Calculated properties

CsSrBi [P4/nmm] was studied in PBEsol (remark: without LO-TO splitting), where its top zone-centre optical mode equals 126 cm⁻¹.